r2SCAN meta-GGA run on A15 Nb3Si [Pm-3n], Pt substituting for Nb, 1 in 24 finished: a = 5.087 Å, mean distance between the dopant and its 14 nearest neighbours = 2.973 Å, relative change in volume per atom = -0.641 %